DFT results

- MgO (magnesium oxide) (Fm-3m), Ti_Mg, charge state +2, free-carrier scattering neglected: HSE06 (partly with r²SCAN force constants) + T-matrix and Boltzmann transport (remark: the same calculation in r2SCAN missed its lab check on dopants that give free carriers; the defect's scattering is probably a little low) number density of defects degrading the 300 K lattice thermal conductivity by 10% 4.4e+19 per cm³, number density of defects degrading the 300 K lattice thermal conductivity by 50% 8.7e+20 per cm³
- ZnInGaO4 (indium gallium zinc oxide) (R3m), Na_In, ordered structure, charge state -2, phonon-carrier scattering neglected, directionally averaged: PBEsol (partly with r²SCAN force constants) + T-matrix and Boltzmann transport (remark: the same calculation in r2SCAN missed its lab check on dopants that give free carriers; the defect's scattering is probably a little low; the change in the bonds probably reaches beyond the atoms calculated; the real, disordered material conducts heat much less well) number density of defects degrading the 300 K lattice thermal conductivity by 10% 6.1e+19 per cm³, number density of defects degrading the 300 K lattice thermal conductivity by 50% 9.4e+20 per cm³
- 3C-SiC (F-43m), Cu on C's site, charge +3, Cu relaxed off the site, like an interstitial beside a vacancy, no free-carrier scattering: r²SCAN + T-matrix and Boltzmann transport (remark: this method missed its lab check on dopants that give free carriers; the defect's scattering is probably a little low; may not be converged in the phonon mesh) number density of defects degrading the 300 K lattice thermal conductivity by 10% 1.7e+18 per cm³, number density of defects degrading the 300 K lattice thermal conductivity by 50% 3.6e+19 per cm³
- cubic indium phosphide (F-43m), H_i, charge state +1, free-carrier scattering neglected: HSE06 (partly with r²SCAN force constants) + T-matrix and Boltzmann transport (remark: the same calculation in r2SCAN missed its lab check on dopants that give free carriers; the defect's scattering is probably a little low; rough, as an atom is too loosely held to be harmonic) number density of defects degrading the 300 K lattice thermal conductivity by 10% 1e+18 per cm³, number density of defects degrading the 300 K lattice thermal conductivity by 50% 2.6e+19 per cm³
- wurtzite AlN (P63mc), interstitial O, charge +1, 1 unpaired electron, no free-carrier scattering, averaged over directions: r²SCAN + T-matrix and Boltzmann transport (remark: this method missed its lab check on dopants that give free carriers; the defect's scattering is probably a little low; leaves out scattering by the defect's spin or reorientation) number density of defects degrading the 300 K lattice thermal conductivity by 10% 7.3e+18 per cm³, number density of defects degrading the 300 K lattice thermal conductivity by 50% 1.3e+20 per cm³
- wurtzite gallium nitride, Zn_i, charge state +2, free-carrier scattering neglected, directionally averaged: HSE06 (partly with r²SCAN force constants) + T-matrix and Boltzmann transport (remark: the same calculation in r2SCAN missed its lab check on dopants that give free carriers; the defect's scattering is probably a little low) number density of defects degrading the 300 K lattice thermal conductivity by 10% 4.2e+18 per cm³, number density of defects degrading the 300 K lattice thermal conductivity by 50% 6.3e+19 per cm³
- zinc-blende GaP (F-43m), Si on Ga's site, charge +1, no free-carrier scattering: r²SCAN + T-matrix and Boltzmann transport (remark: this method missed its lab check on dopants that give free carriers; the defect's scattering is probably a little low) number density of defects degrading the 300 K lattice thermal conductivity by 10% 2.2e+19 per cm³, number density of defects degrading the 300 K lattice thermal conductivity by 50% 2.9e+20 per cm³
- diamond-cubic germanium, Pt_Ge, electrically neutral: PBEsol (partly with r²SCAN force constants) + T-matrix and Boltzmann transport (remark: the same calculation in r2SCAN missed its lab check; rough, as its electronic state depends on the k-points; the host's gap nearly or wholly closes in this functional; rough, as an atom is too loosely held to be harmonic; the force constants are rough) number density of defects degrading the 300 K lattice thermal conductivity by 10% 6.4e+17 per cm³, number density of defects degrading the 300 K lattice thermal conductivity by 50% 2.3e+19 per cm³
- cubic diamond (C), substitutional erbium, charge -1, no free-carrier scattering: r²SCAN + T-matrix and Boltzmann transport (remark: this method missed its lab check on dopants that give free carriers) number density of defects degrading the 300 K lattice thermal conductivity by 10% 6.1e+17 per cm³, number density of defects degrading the 300 K lattice thermal conductivity by 50% 1.3e+19 per cm³
- corundum-type gallium oxide, Zn_Ga, charge state -1, free-carrier scattering neglected, directionally averaged: PBEsol (partly with r²SCAN force constants) + T-matrix and Boltzmann transport (remark: the same calculation in r2SCAN missed its lab check on dopants that give free carriers; the defect's scattering is probably a little low) number density of defects degrading the 300 K lattice thermal conductivity by 10% 4.7e+20 per cm³
- beta-Si3N4 (P63/m), Sn on Si's site, neutral, averaged over directions: PBEsol (partly with r²SCAN force constants) + T-matrix and Boltzmann transport (remark: the same calculation in r2SCAN missed its lab check; may not be converged in the phonon mesh; this method makes the pure crystal's conductivity far too high; a defect's relative effect may be much too large) number density of defects degrading the 300 K lattice thermal conductivity by 10% 2.6e+18 per cm³, number density of defects degrading the 300 K lattice thermal conductivity by 50% 4.3e+19 per cm³
- cubic boron nitride (F-43m), boron-site copper, charge -2, no free-carrier scattering: r²SCAN + T-matrix and Boltzmann transport (remark: this method missed its lab check on dopants that give free carriers; the defect's scattering is probably a little low) number density of defects degrading the 300 K lattice thermal conductivity by 10% 3.7e+18 per cm³, number density of defects degrading the 300 K lattice thermal conductivity by 50% 6.2e+19 per cm³
- cubic gallium arsenide, C_Ga, charge state +1, free-carrier scattering neglected: HSE06 (partly with r²SCAN force constants) + T-matrix and Boltzmann transport (remark: the same calculation in r2SCAN missed its lab check on dopants that give free carriers; the defect's scattering is probably a little low) number density of defects degrading the 300 K lattice thermal conductivity by 10% 1.8e+19 per cm³, number density of defects degrading the 300 K lattice thermal conductivity by 50% 3.3e+20 per cm³
- zinc-blende AlP (F-43m), Sb on Al's site, charge +2, no free-carrier scattering: PBEsol (partly with r²SCAN force constants) + T-matrix and Boltzmann transport (remark: the same calculation in r2SCAN missed its lab check on dopants that give free carriers; the defect's scattering is probably a little low) number density of defects degrading the 300 K lattice thermal conductivity by 10% 2.9e+18 per cm³, number density of defects degrading the 300 K lattice thermal conductivity by 50% 6.8e+19 per cm³
- diamond cubic silicon, Ta_Si, charge state -1, 2 unpaired electrons, free-carrier scattering neglected: PBEsol (partly with r²SCAN force constants) + T-matrix and Boltzmann transport (remark: the same calculation in r2SCAN missed its lab check on dopants that give free carriers; leaves out scattering by the defect's spin or reorientation; from a small supercell, whose images affect the defect strongly) number density of defects degrading the 300 K lattice thermal conductivity by 10% 1.2e+18 per cm³, number density of defects degrading the 300 K lattice thermal conductivity by 50% 3.5e+19 per cm³
- zincblende Ge0.5Si0.5, Zn_i, ordered cell, neutral defect: PBEsol (partly with r²SCAN force constants) + T-matrix and Boltzmann transport (remark: the same calculation in r2SCAN missed its lab check; from a small supercell, whose images affect the defect strongly; the real, disordered material conducts heat much less well) number density of defects degrading the 300 K lattice thermal conductivity by 10% 3.1e+18 per cm³, number density of defects degrading the 300 K lattice thermal conductivity by 50% 6.3e+19 per cm³